Calculations on the transition state of the gas-phase protolysis TaH3Cp2 + N2H4 → TaH2(NH2NH)Cp2 + H2 (on the singlet potential energy surface) with ωB97X-D3(BJ) yield a H-H distance (forming bond) of 1.57 Å and a H-H Mayer bond order (forming bond) of 0.20.